r2SCAN+SOC gives a neutral N vacancy (next to 6 Nb) in TaNb7N5 in Amm2 (26-atom cell, from the pure elements) (remark: doubtful: it includes the strain energy of another functional's geometry) an E_f of 2.7 eV. DFT-PBEsol gives wurtz-stannite CdGeLi₂O₄ an onset of the high-absorption region (α ≥ 10/μm) of 3.640 eV, a 589 nm reflectivity of 11.51 %, an index of refraction at 589 nm of 2.027, an Im(ñ) at 589 nm of 0.000, an index of refraction at 193 nm of 1.938 and an Im(ñ) at 193 nm of 0.491. r2SCAN+rVV10 gives the (100) facet of TiPtNiZn intermetallic in I-4m2 (d_slab = 5.7 Å) a work function Φ of 4.4 eV. DFT-r2SCAN predicts that the (010) surface of VNiGe in P21/m (12.1 Å film) has an average nearest-neighbor distance ⟨dNN⟩ of 2.381 Å, a distance between the top and bottom atomic planes of the slab of 10.37 Å and a minimum interatomic distance of 2.331 Å.